DFT results

| Compound | Symmetry | Theory | Result |
|---|---|---|---|
| CoVP2 | No. 194 | DFT-PBE | c33 323.0 GPa; c44 145.5 GPa |
| B4P3N | No. 186 | GFN1-xTB (tight binding) | c33 516.7 GPa; c44 137.0 GPa; maximum phonon frequency at Γ (simulation cell) 857.7 cm^-1; excess enthalpy over a mechanical mixture of P63mc BN and P63mc BP 223.2 meV/atom; Poisson's ratio from the Hill-averaged bulk and shear moduli 0.176; empirically estimated Vickers hardness 24.73 GPa |
| Nb2WMo2 | No. 139 | DFT-PBE | c33 389.3 GPa; c44 79.27 GPa; Poisson's ratio from the Hill-averaged bulk and shear moduli 0.320; speed of sound (longitudinal, polycrystalline) 5.647 km s⁻¹; isotropic aggregate VS 2.907 km s⁻¹; ΘD (elastic) 379.4 K |
| GeBiSbTe4 | No. 160 | DFT (LDA) | c33 55.12 GPa; c44 37.51 GPa |
| LiAlS2 | No. 122 | DFT-PBE | c33 63.29 GPa; c44 34.63 GPa; maximum phonon frequency at Γ (simulation cell) 427.1 cm^-1; Poisson's ratio from the Hill-averaged bulk and shear moduli 0.292; speed of sound (longitudinal, polycrystalline) 6.175 km s⁻¹; isotropic aggregate VS 3.345 km s⁻¹ |
| WIrO4 | No. 109 | DFT-PBE | c33 396.1 GPa; c44 75.58 GPa; Poisson's ratio from the Hill-averaged bulk and shear moduli 0.365 |
| ScCdInO4 | R3m | DFT-PBE | c33 216.4 GPa; c44 27.72 GPa; Poisson's ratio from the Hill-averaged bulk and shear moduli 0.375; speed of sound (longitudinal, polycrystalline) 5.681 km s⁻¹; isotropic aggregate VS 2.543 km s⁻¹; ΘD (elastic) 352.4 K |
| ordered AlS0.5Se0.5 | No. 187 | r2SCAN+D4 | c33 30.60 GPa; c44 7.41 GPa; maximum phonon frequency at Γ (simulation cell) 485.5 cm^-1 |
| CoCuAl3 | P3m1 | DFT (LDA) | c33 302.9 GPa; c44 90.95 GPa; Poisson's ratio from the Hill-averaged bulk and shear moduli 0.229; speed of sound (longitudinal, polycrystalline) 7.231 km s⁻¹; isotropic aggregate VS 4.288 km s⁻¹; ΘD (elastic) 595.5 K |
| Ba2TaSnO6 | No. 123 | DFT-PBEsol | c33 213.2 GPa; c44 66.97 GPa; Poisson's ratio from the Hill-averaged bulk and shear moduli 0.254 |
| InBP2 | R3m | DFT-PBEsol | c33 243.4 GPa; c44 41.66 GPa |
| InAlO3 | No. 161 | DFT-PBEsol | c33 250.9 GPa; c44 93.61 GPa; maximum phonon frequency at Γ (simulation cell) 676.4 cm^-1; Poisson's ratio from the Hill-averaged bulk and shear moduli 0.263; speed of sound (longitudinal, polycrystalline) 7.164 km s⁻¹; isotropic aggregate VS 4.061 km s⁻¹ |
| TiPtSe4 | No. 164 | optB88-vdW | c33 35.14 GPa; c44 15.31 GPa; Poisson's ratio from the Hill-averaged bulk and shear moduli 0.254 |
| PbZnTe2 | No. 186 | DFT (LDA) | c33 34.28 GPa; c44 5.33 GPa; Poisson's ratio from the Hill-averaged bulk and shear moduli 0.313 |
| MgZn4S5 | I-4 | DFT-PBEsol | c33 98.62 GPa; c44 41.84 GPa; Poisson's ratio from the Hill-averaged bulk and shear moduli 0.324; speed of sound (longitudinal, polycrystalline) 5.529 km s⁻¹; isotropic aggregate VS 2.824 km s⁻¹; ΘD (elastic) 347.9 K |
| Ta2NbC3 | No. 139 | DFT-PBE | c33 688.5 GPa; c44 168.6 GPa |
| Th2Cu | No. 140 | DFT-PBEsol | c33 116.1 GPa; c44 38.34 GPa; Poisson's ratio from the Hill-averaged bulk and shear moduli 0.320; speed of sound (longitudinal, polycrystalline) 3.260 km s⁻¹; isotropic aggregate VS 1.677 km s⁻¹; ΘD (elastic) 192.8 K |
| MgBe3O4 | No. 156 | DFT-PBE | c33 395.2 GPa; c44 48.58 GPa |
| ordered Hf0.5Zr0.5N | No. 187 | DFT-PBEsol | c33 562.6 GPa; c44 128.4 GPa; Poisson's ratio from the Hill-averaged bulk and shear moduli 0.250; speed of sound (longitudinal, polycrystalline) 6.806 km s⁻¹; isotropic aggregate VS 3.930 km s⁻¹; ΘD (elastic) 574.4 K |
| In2GaAlO6 | No. 146 | DFT-PBEsol | c33 245.2 GPa; c44 77.21 GPa; maximum phonon frequency at Γ (simulation cell) 652.8 cm^-1; excess enthalpy over a mechanical mixture of R3 In3AlO6 and R3 Ga3AlO6 7.330 meV/atom; Poisson's ratio from the Hill-averaged bulk and shear moduli 0.291; speed of sound (longitudinal, polycrystalline) 6.681 km s⁻¹ |
| Hf3CN2 | No. 139 | DFT-PBE | c33 518.6 GPa; c44 160.5 GPa; Poisson's ratio from the Hill-averaged bulk and shear moduli 0.212; speed of sound (longitudinal, polycrystalline) 6.108 km s⁻¹; isotropic aggregate VS 3.691 km s⁻¹; ΘD (elastic) 529.9 K |
| CoAgAl4 | No. 166 | DFT-PBE | c33 122.4 GPa; c44 35.66 GPa |
| ordered Cd0.8Hg0.2Te | No. 160 | DFT-PBEsol | c33 67.99 GPa; c44 12.16 GPa |
| TiCoNiSi6 | P3m1 | DFT-PBE | c33 289.8 GPa; c44 98.08 GPa; Poisson's ratio from the Hill-averaged bulk and shear moduli 0.276 |
| ordered Ta0.25Nb0.75N | No. 187 | DFT-PBEsol | c33 666.8 GPa; c44 217.8 GPa |
| ordered GeTe0.5Se0.5 | No. 160 | DFT-PBEsol | c33 57.43 GPa; c44 39.11 GPa; Poisson's ratio from the Hill-averaged bulk and shear moduli 0.220; speed of sound (longitudinal, polycrystalline) 3.850 km s⁻¹; isotropic aggregate VS 2.307 km s⁻¹; ΘD (elastic) 263.5 K |
| Sc2PBr3 | No. 123 | DFT-PBE | c33 157.4 GPa; c44 17.37 GPa |
| NbMoN2 | No. 156 | DFT-PBE | c33 711.8 GPa; c44 226.7 GPa |
| Sc4O3Se3 | No. 155 | DFT-PBE | c33 149.9 GPa; c44 40.80 GPa; maximum phonon frequency at Γ (simulation cell) 390.5 cm^-1; Poisson's ratio from the Hill-averaged bulk and shear moduli 0.330; speed of sound (longitudinal, polycrystalline) 5.919 km s⁻¹; isotropic aggregate VS 2.983 km s⁻¹ |
| MnFeNi | No. 156 | DFT-PBEsol | c33 552.2 GPa; c44 116.5 GPa; Poisson's ratio from the Hill-averaged bulk and shear moduli 0.281 |
| MgZnSn2O6 | No. 146 | DFT-PBEsol | c33 219.8 GPa; c44 50.59 GPa; maximum phonon frequency at Γ (simulation cell) 610.3 cm^-1; Poisson's ratio from the Hill-averaged bulk and shear moduli 0.320; speed of sound (longitudinal, polycrystalline) 6.273 km s⁻¹; isotropic aggregate VS 3.230 km s⁻¹ |
| CeOS | No. 156 | PBE+D3(BJ) | c33 58.92 GPa; c44 10.31 GPa |